PBEsol gives Al5P2AsSb2 [R3m] a lowest zone-centre optic mode frequency (negative when imaginary) of 39.40 cm⁻¹.
PBEsol predicts that Sr2Au4ZnAgAl4 [C2/m] (at 2 gigapascals) (remark: without LO-TO splitting) has a highest phonon wavenumber at q = 0 (without LO–TO splitting) of 314 cm⁻¹.
LDA predicts that chalcopyrite MgSiAs2 [I-42d] has an atomic volume of 22.9 Å³/atom.
LDA gives Ti2N [P-3m1] (+2.4% shear deformation between [11-20] and [1-100]) (remark: without LO-TO splitting) a highest phonon wavenumber at q = 0 (without LO–TO splitting) of 630 cm⁻¹.
r2SCAN gives Ba2La2Ag2SeS5 [Cm] a mean electronic dielectric constant ε∞ of 6.001 and a direction-averaged n(0) of 2.450.
PBEsol predicts that Cu2CdSiSSe3 [Cm] (-1.6% uniaxial strain along [100]) has a strain energy of 1.272 meV/atom and a uniaxial stress σ (positive in tension) of -1.206 GPa.
r2SCAN gives InAlPSb [Pmm2] a ΔHf of -0.35 eV per atom.
PBEsol gives SrGeF6 [Fm-3m] (+2.4% isotropic strain within the (111) plane) a mean electronic dielectric constant ε∞ of 1.873, a direction-averaged n(0) of 1.369 and an optical anisotropy Δn (ne − no) of -0.010.
LDA predicts that AuGeAs [R3m] has a harmonic mean of the directional hole effective masses of 0.197 m_0.
r2SCAN predicts that RbGeSbBr6 [P312] (+2% strain applied along the [0001] axis) (remark: without LO-TO splitting) has a highest phonon wavenumber at q = 0 (without LO–TO splitting) of 188 cm⁻¹.
rSCAN gives GaTaO4 [Cmmm] an atomic volume of 10.9 Å³/atom.
r2SCAN gives Ba2Mg2P2O [I4/mmm] an atomic volume of 22.4 Å³/atom.
HSE06 predicts that ScAlCO [P63mc] (-0.8% uniaxial strain along [1-100]) has a calculated energy band gap of 2.11 eV.
r2SCAN gives Na3BiS4 [I-42m] (keeping the Ag3BiS4 lattice) a lowest zone-centre optic mode frequency (negative when imaginary) of -46.08 cm⁻¹.
PET-OMAD-S+D3(BJ) (machine-learned potential) gives Zn2Ga2S5 [P-3m1] an atomic volume of 18.3 Å³/atom.
PET-MAD-S 1.6 (machine-learned potential) gives Cd4SSeTe2 [R3m] (remark: without LO-TO splitting) a highest phonon wavenumber at q = 0 (without LO–TO splitting) of 264 cm⁻¹.
PBEsol predicts that CoPb2 [I4/mcm] has an atomic volume of 20.1 Å³/atom.
r2SCAN+D3(BJ)+SOC gives BaSr5S2Se4 [C2/m] an atomic volume of 30.2 Å³/atom.
HSEsol+SOC gives Sr2Ag3In [Cm] (at 2 gigapascals) a D(E) averaged from about 0.2 eV below to about 0.2 eV above EF of 0.473 states/eV per atom.
M06-SX gives GdMoN3 [Cmcm] a calculated energy band gap of 1.91 eV.
r2SCAN gives KMgBiCl6 [P312] (remark: doubtful) a harmonic mean of the directional hole effective masses of 7.316 m_0.
HISS gives AuCuGa2Te4 [I-42m] an atomic volume of 28.3 Å³/atom.
r2SCAN+D3(BJ) gives Sr3SiO5 [I4/mcm] a low-frequency dielectric constant of 17.2.
PBEsol predicts that TlInS [Cmcm] (remark: without LO-TO splitting) has a highest phonon wavenumber at q = 0 (without LO–TO splitting) of 206 cm⁻¹.
HSE06 predicts that titanite-type CaGe2O5 [C2/c] has a ΔHf of -2.15 eV per atom.
PBEsol predicts that Y4S4TeSe [C2/m] has an atomic volume of 27.9 Å³/atom.
BEEF-vdW predicts that ScRhCuSi2 [I-4m2] has an atomic volume of 15.3 Å³/atom.
PBEsol gives Mg4AuSn [I422] a ΔHf of -0.23 eV per atom.
vdW-DF-C09 predicts that Cd2Si [Fm-3m] has a lowest zone-centre optic mode frequency (negative when imaginary) of 115.5 cm⁻¹.
PET-OMat-S (machine-learned potential) gives LaZnAl [Imm2] an atomic volume of 23.2 Å³/atom.
r2SCAN gives Ag4H3F [I4/mmm] (remark: without LO-TO splitting) a highest phonon wavenumber at q = 0 (without LO–TO splitting) of 1786 cm⁻¹.
r2SCAN predicts that YFeAl2 [Cmcm] has a ρ of 4.473 g cm⁻³, a nearest-neighbor distance averaged over all atoms of 2.622 Å, an a-axis lattice constant of 4.081 Å, a b lattice parameter of 10.36 Å, a lattice constant c of 6.981 Å and a mean Fe-site bond distance (CN = 9) of 2.699 Å.